DFT results

* Hf3CO2 [I4/mmm]: r2SCAN meta-GGA (remark: doubtful: two programs disagree under PBEsol) crystal density 13.29 g/cm³, c 13.85 angstrom, average O-site bond length (6 nearest neighbors) 2.330 angstrom